First-principles data

crystal	space group	case	theory	result
trigonal strontium indium aluminum germanide (SrInAlGe<sub>2</sub>)	P3m1	-	HISS	density of states within about 0.2 eV of the Fermi level 0.035 states/eV per atom
orthorhombic titanium gold boride (Ti<sub>2</sub>AuB<sub>2</sub>)	Cmmm	-	r2SCAN+SOC	density of states within about 0.2 eV of the Fermi level 0.353 states/eV per atom
orthorhombic tantalum vanadium boride (Ta<sub>2</sub>VB<sub>4</sub>)	Immm	-	mBEEF	density of states within about 0.2 eV of the Fermi level 0.329 states/eV per atom
tetragonal AgCdFSe	P4/nmm	-	GGA-PBEsol	density of states within about 0.2 eV of the Fermi level 0.126 states/eV per atom; elastic constant C11 110.5 GPa; elastic constant C12 81.09 GPa; elastic constant C13 54.29 GPa; elastic constant C33 95.99 GPa; elastic constant C44 -9.73 GPa
orthorhombic ZrNbWPd intermetallic	Immm	-	HSE	density of states within about 0.2 eV of the Fermi level 0.596 states/eV per atom
tetragonal La<sub>3</sub>Ga<sub>2</sub> intermetallic	I4/mmm	(001)-plane biaxial strain: +3%	GGA-PBEsol	density of states within about 0.2 eV of the Fermi level 1.172 states/eV per atom; mean in-plane stress, positive in tension 0.858 GPa
orthorhombic HfTiPd<sub>2</sub>W<sub>2</sub> intermetallic	Imm2	ε_[010] = +2.25%, uniaxial	HSE	density of states within about 0.2 eV of the Fermi level 0.566 states/eV per atom; energy relative to the unstrained cell 7.208 meV/atom; uniaxial stress, positive in tension 5.639 GPa
tetragonal Ta<sub>5</sub>V intermetallic	P4/mmm	ε_[110] = +3%, uniaxial	OFR2	density of states within about 0.2 eV of the Fermi level 1.447 states/eV per atom; energy relative to the unstrained cell 7.559 meV/atom; uniaxial stress, positive in tension 4.569 GPa